DFT results

Task: estimate the LAK on r2SCAN geometries result for an In atom (bonded to 5 O; 3.65 Å from the defect) at an O vacancy holding one H (charge -1; as H on metal; the missing O was bonded to 2 In and 1 Zn; nearest metals In at 1.4 Å, In at 2.4 Å, Zn at 2.6 Å, Ga at 3.1 Å and In at 3.7 Å) in low-density a-InGaZnO4 (ρ = 4.75 g/cm³) (remark: such values missed their lab check, which had only other elements; a learned potential made the glass; metals trap two of the electrons, and in HSE06 such forms are almost never as stable as charge +1).
Answer: C_Q(¹¹⁵In) 333 MHz

Q: What does LAK on r2SCAN geometries give for an In atom (bonded to 5 O; to 6 O without the defect; 3.20 Å from the defect) at an O vacancy holding one H (charge -1; as H on metal; the missing O was bonded to 2 Ga and 1 Zn; nearest metals Zn at 1.7 Å, Ga at 1.8 Å, Ga at 2.6 Å, Zn at 2.9 Å and In at 3.2 Å) in amorphous In-Ga-Zn oxide (In:Ga:Zn = 2:1:2) (remark: such values missed their lab check, which had only other elements; a learned potential made the glass; it may ionize in a larger cell; metals trap two of the electrons, and in HSE06 such forms are almost never as stable as charge +1; includes a lasting rearrangement of the glass)?
A: The C_Q(¹¹⁵In) is 202 MHz.

Q: What does HSE06 on r2SCAN geometries give for an In atom (bonded to 6 O; 3.53 Å from the defect) at an O vacancy (charge +2; the missing O was bonded to 3 In and 1 Zn; nearest metals In at 2.4 Å, In at 2.5 Å, In at 2.6 Å, Zn at 2.8 Å and In at 3.5 Å) in amorphous multicomponent oxide with In, Ga and Zn cations in a mole ratio of 3:1:2 (remark: such values missed their lab check, which had only other elements; a learned potential made the glass)?
A: The C_Q(¹¹⁵In) is 200 MHz.

Task: estimate the r²SCAN result for an In atom (bonded to 6 O; 3.82 Å from the defect) at interstitial H (charge -1; as H on metal; nearest metals In at 1.9 Å, In at 2.0 Å, Ga at 2.8 Å, Ga at 3.0 Å and In at 3.5 Å) in amorphous multicomponent oxide with In, Ga and Zn cations in a mole ratio of 3:2:1 (remark: such values missed their lab check, which had only other elements; a learned potential made the glass; the structure isn't a minimum in HSE06; usually not the lowest form at this charge).
Answer: C_Q(¹¹⁵In) -168 MHz and quadrupole asymmetry parameter η 0.61